Computed values

Crystal; Space group; System; Functional; Remark; Change in defect formation energy at -1.5% volumetric strain under hydrostatic deformation, charge state +2, Fermi level at the VBM [meV]; Change in defect formation energy at +1.5% volumetric strain under hydrostatic deformation, charge state +2, Fermi level at the VBM [meV]; Change in defect formation energy at -2% biaxial strain in the (001) plane for charge state +2, with the Fermi level at the VBM [meV]; Change in defect formation energy at +2% biaxial strain in the (001) plane for charge state +2, with the Fermi level at the VBM [meV]; Formation energy relative to the unstrained crystal at -1% strain under [100] uniaxial stress, charge +2, Fermi energy at the valence band edge [meV]; Formation energy relative to the unstrained crystal at +1% strain under [100] uniaxial stress, charge +2, Fermi energy at the valence band edge [meV]
monoclinic ZrO2; #14; Cl substituting for O neighboring Sc substituting for Zr, in its lowest form at each charge; HSE06; not checked against measurements; 111; -147; 146; -283; 5; -12